We ran PBE on tetragonal AgCuB<sub>2</sub>S<sub>4</sub> in I-4, No. 82 and found that its magnetic moment is 0.00 μB per atom. We ran DD-r2SCANH on monoclinic Al<sub>3</sub>B<sub>2</sub>P<sub>5</sub>O<sub>20</sub> in P2<sub>1</sub>, No. 4 and found that its theoretical energy band gap is 10.71 eV. We ran r2SCAN on tetragonal Hf<sub>2</sub>GeH in I4/mcm, No. 140 and found that its ΔH<sub>f</sub> is -0.72 eV per atom. When tetragonal Mn<sub>7</sub>O<sub>6</sub>Br<sub>2</sub> in P-4m2, No. 115 is calculated with r2SCAN+U (remark: the magnetic order is undecided), the maximum on-site magnetic moment is 4.02 μ_B, the magnetization is 0.24 T and the E(lowest non-FM order) − E(FM) is -157 meV per magnetic atom.